First-principles data

compound	case	theory	highest Hirshfeld spin population on one Cl atom	Hirshfeld spin population on the trimethylphosphine ligand
gaseous MoCl3(PMe3)⁻	quintet, anion of: trichloro(trimethylphosphine)molybdenum	ωB97X-D3(BJ)	0.13	0.19